First-principles data

Nb2Mn3Al [P63/mmc], (10-10) surface, 8.3 Å film | DFT-r2SCAN (remark: doubtful: it includes the strain energy of another functional's geometry) | surface energy 2.6 J/m2
(100) tetragonal intermetallic TaIrZn$_{2}$ surface [I-4m2], 6.3-Å-thick slab | DFT-r2SCAN | surface energy 2.0 J/m2
(010) monoclinic strontium silver zirconium sulfide Sr$_{2}$Ag$_{2}$ZrS$_{5}$ surface [C2/m], 5.8-Å-thick slab | DFT (LDA) (remark: doubtful: it includes the strain energy of another functional's geometry) | surface energy 0.9 J/m2
(100) monoclinic platinum telluride PtTe$_{5}$ surface [P2/m], 5.1-Å-thick slab | r²SCAN+SOC (remark: doubtful: it includes the strain energy of another functional's geometry) | surface energy 0.3 J/m2
GaAl2As3 [Pmn21], (100) surface, 4.0 Å film | DFT-HSE06 | surface energy 0.6 J/m2
(10-10) trigonal intermetallic PdAgSn$_{2}$ surface [P-3m1], 10.8-Å-thick slab | DFT-PBEsol | surface energy 0.9 J/m2
(110) cubic intermetallic ScHfIrPd surface [F-43m], 6.9-Å-thick slab | HISS+SOC (remark: doubtful: it includes the strain energy of another functional's geometry) | surface energy 1.7 J/m2
(001) orthorhombic intermetallic Zr$_{6}$Ru$_{5}$Pd surface [Immm], 13.8-Å-thick slab | vdW-DF3-opt2 (remark: doubtful: it includes the strain energy of another functional's geometry) | surface energy 2.2 J/m2
(100) tetragonal barium gold bismuth antimonide BaAu$_{2}$BiSb surface [P4/nmm], 9.9-Å-thick slab | r²SCAN+rVV10 (remark: doubtful: it includes the strain energy of another functional's geometry) | surface energy 0.7 J/m2
BaSn2Ge2 [I4/mmm], (100) surface, 9.8 Å film | DFT (LDA) (remark: doubtful: it includes the strain energy of another functional's geometry) | surface energy 0.5 J/m2
(100) orthorhombic TiSbTe surface [Immm], 11.1-Å-thick slab | DFT-r2SCAN | surface energy 1.0 J/m2
Ag3BrI2 [Imm2], (010) surface, 13.5 Å film | r²SCAN+D4 | surface energy 0.2 J/m2